When a surface Ru atom (bonded to 6 Al and 4 Ru, and to 2 C of the adsorbate; 0.2 Å above the adsorbate-free surface's top heavy atom; one of 3 alike) beside intact adsorbed (benzene)(1,3-cyclohexadiene)ruthenium on bare RuAl(110) (coverage 1.00 per nm²) is calculated with PBEsol ΔSCF on r2SCAN+rVV10 geometries (remark: its lab check passed, but had no case like this; partly dissociated, with a bond stretched by over 18%; at best metastable, as a reacted form is lower), the Ru 3d5/2 chemical shift referenced to the substrate's own Ru 3d5/2 line is 0.31 eV.
We ran HSE06 ΔSCF on r2SCAN+rVV10 geometries on a Ru atom (bonded to 4 O) of intact adsorbed RuO4 on Cl-terminated Si0.5Ge0.5(100)-(2×1) (one Cl per dimer atom) (surface coverage 0.82 nm⁻²) (remark: not checked against measurements; one random arrangement of the alloy; at best metastable, as a reacted form is lower; a bond of the surface opens; less sure, as electrons probably drifted into a level that the hole pulls down; less sure for a transition metal in a compound) and found that its Ru 3d5/2 chemical shift referenced to the ruthenium atom bonded to 4 O in the free RuO4 molecule is -5.90 eV.
When a Ru atom (bonded to 9 C, and to Ga of the surface) of intact adsorbed RuCp2 on bare GaN (10-10) substrate (surface coverage 1.01 nm⁻²) is calculated with PBEsol ΔSCF on r2SCAN+rVV10 geometries (remark: not checked against measurements; partly dissociated, with a bond stretched by over 18%; less sure for a transition metal in a compound), the core-level Ru 3d5/2 binding-energy shift (relative to Ru bonded to 10 C in gaseous RuCp2) is -0.40 eV.
When a Ru atom (bonded to H and 10 C) of intact adsorbed (benzene)(1,3-cyclohexadiene)ruthenium on dehydrated a-SiO2 (strained, exposed Si sites, 1.4 free OH nm⁻²) (surface coverage 0.69 nm⁻²) is calculated with HSE06 ΔSCF on r2SCAN+rVV10 geometries (remark: not checked against measurements; one small patch, and a learned potential made the glass; the surface is metastable, as it has a lower form; less sure for a transition metal in a compound), the core-level Ru 3d5/2 binding-energy shift (relative to Ru bonded to 10 C in gaseous Ru(C6H6)(chd)) is 2.62 eV.